{"formula": "Hg7In32MoSe24", "sg": "P1", "xc": "r2SCAN+rVV10", "calculated band-gap energy [eV]": 0.0}
{"formula": "Ag2CdSiSe3S", "sg": "Cm, monoclinic", "xc": "HSE06", "calculated band-gap energy [eV]": 1.5}